Calculated properties

When Ge_Ga in beta-Ga2O3 (lowest-energy structure taken separately for each charge) is calculated with DD-r²SCAN (remark: not checked against measurements), the lowest diagonal component of the elastic dipole tensor in its principal axes, for charge state +1 and a Fermi level at the valence band edge (positive if it swells the crystal) is -1.5 eV, the second-largest principal value of the elastic dipole tensor Pij at q = +1 with the Fermi level at the valence band edge (positive sign for expansion) is -1.4 eV and the most positive principal value of the elastic dipole tensor for charge state +1, Fermi level pinned at the VBM (positive for an expansive defect) is -0.4 eV. We ran DFT-PBEsol on S on O's site next to a vacancy of O in monoclinic ZrO2 (space group P21/c) (in the lowest form on its migration path) (remark: a rival form or path lies close; not checked against measurements) and found that its lowest diagonal component of the elastic dipole tensor in its principal axes, for charge state +2 and a Fermi level at the valence band edge (positive if it swells the crystal) is 5.6 eV, its second-largest principal value of the elastic dipole tensor Pij at q = +2 with the Fermi level at the valence band edge (positive sign for expansion) is 9.8 eV and its most positive principal value of the elastic dipole tensor for charge state +2, Fermi level pinned at the VBM (positive for an expansive defect) is 14.3 eV. We ran DFT-HSE06 on the W_Hf-V_Hf complex in monoclinic ZrHfO4 (space group Pc) (alloy with ordered site occupancies, energetically preferred defect structure taken separately for each charge) (remark: the supercell may bias an open shell's anisotropy; not checked against measurements) and found that its lowest diagonal component of the elastic dipole tensor in its principal axes, for charge state -3 and a Fermi level at the valence band edge (positive if it swells the crystal) is 1.0 eV, its second-largest principal value of the elastic dipole tensor Pij at q = -3 with the Fermi level at the valence band edge (positive sign for expansion) is 11.0 eV and its most positive principal value of the elastic dipole tensor for charge state -3, Fermi level pinned at the VBM (positive for an expansive defect) is 12.5 eV. When the B_Mg-B_Mg complex in rocksalt MgO (lowest-energy structure taken separately for each charge) is calculated with DFT-r2SCAN (remark: not checked against measurements), the lowest diagonal component of the elastic dipole tensor in its principal axes, for charge state +2 and a Fermi level at the valence band edge (positive if it swells the crystal) is 0.1 eV, the second-largest principal value of the elastic dipole tensor Pij at q = +2 with the Fermi level at the valence band edge (positive sign for expansion) is 5.1 eV and the most positive principal value of the elastic dipole tensor for charge state +2, Fermi level pinned at the VBM (positive for an expansive defect) is 14.6 eV. We ran DFT-r2SCAN on the C_O-N_O complex in monoclinic HfO2 (lowest-energy structure taken separately for each charge) (remark: the supercell may bias an open shell's anisotropy; not checked against measurements) and found that its lowest diagonal component of the elastic dipole tensor in its principal axes, for charge state +2 and a Fermi level at the valence band edge (positive if it swells the crystal) is 0.3 eV, its second-largest principal value of the elastic dipole tensor Pij at q = +2 with the Fermi level at the valence band edge (positive sign for expansion) is 1.3 eV and its most positive principal value of the elastic dipole tensor for charge state +2, Fermi level pinned at the VBM (positive for an expansive defect) is 7.1 eV. When Si on Ru's site in hcp Ru (space group P63/mmc) is calculated with RPBE (remark: the same calculation in PBEsol missed its lab check), the lowest principal value of the force dipole tensor (positive when it dilates the crystal) is -2.4 eV, the middle principal value of the elastic dipole tensor Pij (positive = expands the crystal) is -2.4 eV and the highest principal component of the elastic dipole tensor, P_max (positive for expansion of the host) is -0.8 eV. When Cu_i in rhombohedral perovskite AlLaO3 (in the lowest-energy configuration along its migration path) is calculated with DFT-r2SCAN (remark: rough, as the host's stress is far from linear; the supercell may bias an open shell's anisotropy; depends on the cell's size; not checked against measurements), the lowest diagonal component of the elastic dipole tensor in its principal axes, for charge state +2 and a Fermi level at the valence band edge (positive if it swells the crystal) is 12.0 eV, the second-largest principal value of the elastic dipole tensor Pij at q = +2 with the Fermi level at the valence band edge (positive sign for expansion) is 14.4 eV and the most positive principal value of the elastic dipole tensor for charge state +2, Fermi level pinned at the VBM (positive for an expansive defect) is 32.7 eV. When Al_Si in α-MoSi2 is calculated with DFT-r2SCAN (remark: not checked against measurements), the lowest principal value of the force dipole tensor (positive when it dilates the crystal) is 0.4 eV, the middle principal value of the elastic dipole tensor Pij (positive = expands the crystal) is 0.4 eV and the highest principal component of the elastic dipole tensor, P_max (positive for expansion of the host) is 8.0 eV. We ran DFT-r2SCAN on Fe_i in alpha-quartz SiO2 (space group P3_221) (lowest-energy structure taken separately for each charge) (remark: the supercell may bias an open shell's anisotropy; not checked against measurements) and found that its lowest diagonal component of the elastic dipole tensor in its principal axes, for charge state +1 and a Fermi level at the valence band edge (positive if it swells the crystal) is 1.6 eV, its second-largest principal value of the elastic dipole tensor Pij at q = +1 with the Fermi level at the valence band edge (positive sign for expansion) is 1.8 eV and its most positive principal value of the elastic dipole tensor for charge state +1, Fermi level pinned at the VBM (positive for an expansive defect) is 4.7 eV. We ran DFT-PBEsol on Na_i in cubic Cu2O (space group Pn-3m) (in the lowest-energy configuration along its migration path) (remark: not checked against measurements) and found that its lowest diagonal component of the elastic dipole tensor in its principal axes, for charge state +1 and a Fermi level at the valence band edge (positive if it swells the crystal) is -2.9 eV, its second-largest principal value of the elastic dipole tensor Pij at q = +1 with the Fermi level at the valence band edge (positive sign for expansion) is -2.5 eV and its most positive principal value of the elastic dipole tensor for charge state +1, Fermi level pinned at the VBM (positive for an expansive defect) is 2.7 eV. We ran DFT-HSE06 on W_Al in sapphire (Al2O3) (lowest-energy structure taken separately for each charge) (remark: the supercell may bias an open shell's anisotropy; not checked against measurements) and found that its lowest diagonal component of the elastic dipole tensor in its principal axes, for charge state +1 and a Fermi level at the valence band edge (positive if it swells the crystal) is 10.5 eV, its second-largest principal value of the elastic dipole tensor Pij at q = +1 with the Fermi level at the valence band edge (positive sign for expansion) is 12.1 eV and its most positive principal value of the elastic dipole tensor for charge state +1, Fermi level pinned at the VBM (positive for an expansive defect) is 19.1 eV. When W_i in zincblende GaAs (lowest-energy structure taken separately for each charge) is calculated with DFT-HSE06, the lowest diagonal component of the elastic dipole tensor in its principal axes, for charge state +1 and a Fermi level at the valence band edge (positive if it swells the crystal) is 2.9 eV, the second-largest principal value of the elastic dipole tensor Pij at q = +1 with the Fermi level at the valence band edge (positive sign for expansion) is 2.9 eV and the most positive principal value of the elastic dipole tensor for charge state +1, Fermi level pinned at the VBM (positive for an expansive defect) is 5.6 eV. When the V_Si-F_i complex in c-Si (lowest-energy structure taken separately for each charge) is calculated with DFT-HSE06, the minimum principal component of the elastic dipole tensor for q = 0 (positive = expansive) is -17.1 eV, the P2 (q = 0), elastic dipole tensor eigenvalue with P1 ≤ P2 ≤ P3 (positive for expansion) is 0.3 eV and the maximum eigenvalue of the elastic dipole tensor Pij for q = 0 (positive = expansive) is 7.0 eV. We ran DFT-r2SCAN on Co_C in cubic C (space group Fd-3m) (lowest-energy structure taken separately for each charge) and found that its minimum principal component of the elastic dipole tensor for q = 0 (positive = expansive) is 17.3 eV, its P2 (q = 0), elastic dipole tensor eigenvalue with P1 ≤ P2 ≤ P3 (positive for expansion) is 17.7 eV and its maximum eigenvalue of the elastic dipole tensor Pij for q = 0 (positive = expansive) is 31.9 eV. We ran DD-r²SCAN on the V_Al-V_N complex in wurtzite AlN (lowest-energy structure taken separately for each charge) (remark: not checked against measurements) and found that its lowest diagonal component of the elastic dipole tensor in its principal axes, for charge state -2 and a Fermi level at the valence band edge (positive if it swells the crystal) is -12.8 eV, its second-largest principal value of the elastic dipole tensor Pij at q = -2 with the Fermi level at the valence band edge (positive sign for expansion) is 9.9 eV and its most positive principal value of the elastic dipole tensor for charge state -2, Fermi level pinned at the VBM (positive for an expansive defect) is 13.0 eV. We ran DD-r²SCAN on O_Ge in diamond-cubic Ge (lowest-energy structure taken separately for each charge) and found that its lowest diagonal component of the elastic dipole tensor in its principal axes, for charge state -1 and a Fermi level at the valence band edge (positive if it swells the crystal) is -12.7 eV, its second-largest principal value of the elastic dipole tensor Pij at q = -1 with the Fermi level at the valence band edge (positive sign for expansion) is -5.1 eV and its most positive principal value of the elastic dipole tensor for charge state -1, Fermi level pinned at the VBM (positive for an expansive defect) is 3.0 eV. We ran DD-r²SCAN on the As_N-As_N complex in alpha-GaN (lowest-energy structure taken separately for each charge) (remark: not checked against measurements) and found that its lowest diagonal component of the elastic dipole tensor in its principal axes, for charge state +1 and a Fermi level at the valence band edge (positive if it swells the crystal) is 33.8 eV, its second-largest principal value of the elastic dipole tensor Pij at q = +1 with the Fermi level at the valence band edge (positive sign for expansion) is 47.0 eV and its most positive principal value of the elastic dipole tensor for charge state +1, Fermi level pinned at the VBM (positive for an expansive defect) is 47.7 eV. When V_B in cubic BAs (space group F-43m) (lowest-energy structure taken separately for each charge) is calculated with DD-r²SCAN (remark: not checked against measurements), the lowest diagonal component of the elastic dipole tensor in its principal axes, for charge state -2 and a Fermi level at the valence band edge (positive if it swells the crystal) is -8.6 eV, the second-largest principal value of the elastic dipole tensor Pij at q = -2 with the Fermi level at the valence band edge (positive sign for expansion) is 1.8 eV and the most positive principal value of the elastic dipole tensor for charge state -2, Fermi level pinned at the VBM (positive for an expansive defect) is 2.7 eV. We ran DD-r²SCAN on H_i in β-SiC (lowest-energy structure taken separately for each charge) (remark: not checked against measurements) and found that its lowest diagonal component of the elastic dipole tensor in its principal axes, for charge state +1 and a Fermi level at the valence band edge (positive if it swells the crystal) is -1.2 eV, its second-largest principal value of the elastic dipole tensor Pij at q = +1 with the Fermi level at the valence band edge (positive sign for expansion) is 4.2 eV and its most positive principal value of the elastic dipole tensor for charge state +1, Fermi level pinned at the VBM (positive for an expansive defect) is 5.4 eV. When Y_In in bixbyite In2O3 (space group Ia-3) (lowest-energy structure taken separately for each charge) is calculated with DD-r²SCAN (remark: not checked against measurements), the minimum principal component of the elastic dipole tensor for q = 0 (positive = expansive) is 4.2 eV, the P2 (q = 0), elastic dipole tensor eigenvalue with P1 ≤ P2 ≤ P3 (positive for expansion) is 6.0 eV and the maximum eigenvalue of the elastic dipole tensor Pij for q = 0 (positive = expansive) is 6.8 eV. When Mg on Zn's site next to interstitial O in InGaZnO4 (space group P2/m) (with its cations ordered, in its lowest form at each charge) is calculated with DFT-HSE06 (remark: the supercell may bias an open shell's anisotropy; not checked against measurements), the lowest diagonal component of the elastic dipole tensor in its principal axes, for charge state +1 and a Fermi level at the valence band edge (positive if it swells the crystal) is 8.6 eV, the second-largest principal value of the elastic dipole tensor Pij at q = +1 with the Fermi level at the valence band edge (positive sign for expansion) is 9.3 eV and the most positive principal value of the elastic dipole tensor for charge state +1, Fermi level pinned at the VBM (positive for an expansive defect) is 14.6 eV. When Fe_i in β-Si3N4 (in the lowest-energy configuration along its migration path) is calculated with DFT-HSE06 (remark: the supercell may bias an open shell's anisotropy; not checked against measurements), the minimum principal component of the elastic dipole tensor for q = 0 (positive = expansive) is -0.3 eV, the P2 (q = 0), elastic dipole tensor eigenvalue with P1 ≤ P2 ≤ P3 (positive for expansion) is -0.3 eV and the maximum eigenvalue of the elastic dipole tensor Pij for q = 0 (positive = expansive) is 7.5 eV. We ran DD-r²SCAN on the V_Be-V_O complex in wurtzite BeO (lowest-energy structure taken separately for each charge) (remark: not checked against measurements) and found that its lowest diagonal component of the elastic dipole tensor in its principal axes, for charge state -1 and a Fermi level at the valence band edge (positive if it swells the crystal) is -0.4 eV, its second-largest principal value of the elastic dipole tensor Pij at q = -1 with the Fermi level at the valence band edge (positive sign for expansion) is 6.2 eV and its most positive principal value of the elastic dipole tensor for charge state -1, Fermi level pinned at the VBM (positive for an expansive defect) is 6.4 eV. We ran DFT-r2SCAN on the B_Si-V_O complex in zircon-type HfSiO4 (lowest-energy structure taken separately for each charge) (remark: not checked against measurements) and found that its lowest diagonal component of the elastic dipole tensor in its principal axes, for charge state +1 and a Fermi level at the valence band edge (positive if it swells the crystal) is -12.5 eV, its second-largest principal value of the elastic dipole tensor Pij at q = +1 with the Fermi level at the valence band edge (positive sign for expansion) is -10.7 eV and its most positive principal value of the elastic dipole tensor for charge state +1, Fermi level pinned at the VBM (positive for an expansive defect) is -0.7 eV. When Mn_Si in sinoite (Si2N2O) (lowest-energy structure taken separately for each charge) is calculated with DFT-r2SCAN (remark: the supercell may bias an open shell's anisotropy; not checked against measurements), the lowest diagonal component of the elastic dipole tensor in its principal axes, for charge state -2 and a Fermi level at the valence band edge (positive if it swells the crystal) is 9.9 eV, the second-largest principal value of the elastic dipole tensor Pij at q = -2 with the Fermi level at the valence band edge (positive sign for expansion) is 15.1 eV and the most positive principal value of the elastic dipole tensor for charge state -2, Fermi level pinned at the VBM (positive for an expansive defect) is 20.3 eV. We ran DFT-HSE06 on Sn on Y's site in cubic Y2O3 (space group Ia-3) (in its lowest form at each charge) (remark: not checked against measurements) and found that its lowest diagonal component of the elastic dipole tensor in its principal axes, for charge state +1 and a Fermi level at the valence band edge (positive if it swells the crystal) is -8.3 eV, its second-largest principal value of the elastic dipole tensor Pij at q = +1 with the Fermi level at the valence band edge (positive sign for expansion) is -8.3 eV and its most positive principal value of the elastic dipole tensor for charge state +1, Fermi level pinned at the VBM (positive for an expansive defect) is -5.9 eV. When the V_Ga-H_i complex in CuAu-I ordered GaInAs2 (alloy with ordered site occupancies, energetically preferred defect structure taken separately for each charge) is calculated with DD-r²SCAN (remark: not checked against measurements), the minimum principal component of the elastic dipole tensor for q = 0 (positive = expansive) is -4.2 eV, the P2 (q = 0), elastic dipole tensor eigenvalue with P1 ≤ P2 ≤ P3 (positive for expansion) is -3.1 eV and the maximum eigenvalue of the elastic dipole tensor Pij for q = 0 (positive = expansive) is 1.8 eV.